Simulation summary

Al4 Sb2 Sn1 Te1 (I$\bar{4}$2m, No. 121); strained cells' levels (r2SCAN, without spin-orbit coupling); holes' deformation potential 1.5 eV
Mo3 W5 (P4/mmm, No. 123); DFT-r2SCAN; resistivity at 300 K 5.9 μΩ cm
Ga1 Ir1 Ti6 (201) (Pm$\bar{3}$, No. 200); DFT (LDA); surface energy 2.38 J/m²
Cs1 F6 Ga3 O6 Se2 (P6$_3$mc, No. 186); r2SCAN+rVV10; shear modulus 30 GPa; Young's modulus 74 GPa
Y2HfN2 (Immm); DFT-r2SCAN; net magnetic moment 0.00 μB per atom
Zr2Co3Ga (P63/mmc); DFT-r2SCAN; formation energy -0.35 eV per atom
As3 Ga4 Sb1 (P$\bar{4}$3m, No. 215); r2SCAN+rVV10; formation energy -0.35 eV per atom
Ir1 Ru5 (P$\bar{6}$2m, No. 189); r2SCAN+rVV10, from the Fermi surface; mean plasma frequency 7.63 eV
Mo7 Ta1 (Im$\bar{3}$m, No. 229), spin-orbit: if heavy; Ziman's formula (on r2SCAN's electron-phonon coupling, with PBEsol's spin-orbit correction); rise of the phonon-limited resistivity with temperature at 300 K in r2SCAN, with any correction for spin-orbit coupling 0.382 % per K
Bi3 O7 Sb1 (Cmcm, No. 63), carriers: electrons; HSE06 without spin-orbit coupling, at 300 K; density-of-states mass of the electrons in HSE06 without spin-orbit coupling 2.83 mₑ
Lu3 P2 Se1 (P$\bar{3}$m1, No. 164); DFT-r2SCAN; formation energy -1.89 eV per atom
Nb2Co3Ga (P63/mmc), (11-20) surface; DFT-r2SCAN; work function 4.24 eV
Cs4 Sn2 Te7 (C2/c, No. 15); r2SCAN+rVV10; bulk modulus 12 GPa
La3Sc5O12 (Ia-3d); DFT-r2SCAN; net magnetic moment 0.00 μB per atom
Ag1 Al1 Cd2 Te4 (I$\bar{4}$2m, No. 121); G₀W₀@r2SCAN, with spin-orbit coupling where it matters, averaged at 300 K, over all directions; mean electron mass by G0W0 0.125 mₑ
Ag1 Hg1 O2 (P2$_1$/c, No. 14); r2SCAN+rVV10; formation energy -0.30 eV per atom
FeCo3Ge (Cmcm), j: 0.6, double counting: fixed, bands: r2scan, kelvin: 600, wavelength: 5000; r2SCAN+DMFT at 600 K with J = 0.6 eV and a fixed double counting, paramagnetic, from the conductivity under 0.5 eV; plasma energy of the conductivity under 0.5 eV by DMFT 4.19 eV
In3 Yb1 (211) (Pm$\bar{3}$m, No. 221); DFT-r2SCAN; surface energy 0.85 J/m²
Y$_2$O$_2$(CN$_2$) (yttrium oxycyanamide) (P$\bar{3}$m1, No. 164); DFT-r2SCAN; density 4.26 g/cm³; energy above competing phases -65 meV/atom; cohesive energy 6.84 eV/atom
B2 Co3 Gd1 (P6/mmm, No. 191); phonons alone in PBEsol, with the spins held in order, at 300 K; phonon-limited mean free path of electrons at 300 K 7.0 nm; phonon-limited resistivity at 300 K 16.35 μΩ cm
Co3GaGe2 (P6/mmm); G₀W₀@r2SCAN; lifetime of electrons at 2 eV by G0W0 6.0 fs; inelastic mean free path of electrons at 2 eV by G0W0 3.5 nm; inelastic mean free path of electrons at 5 eV by G0W0 1.5 nm; lifetime of holes at 2 eV by G0W0 3.2 fs; inelastic mean free path of holes at 2 eV by G0W0 0.5 nm
CaAg10Al2 (Immm), (110) surface; DFT-r2SCAN; surface energy 1.02 J/m²
Ti4AlC2 (Cmcm); DFT-r2SCAN; largest atomic moment 0.24 μB; magnetisation 0.00 T; size of the spin polarisation at Fermi level 0.00 %; lead of parallel spins over the best other order -5 meV per magnetic atom
Be1 Cu2 Ge1 Te4 (I$\bar{4}$, No. 82); phonons at Γ and the response to a field (r2SCAN+rVV10); static permittivity, as AMSET was given it 15.2; polar phonon's effective energy 27 meV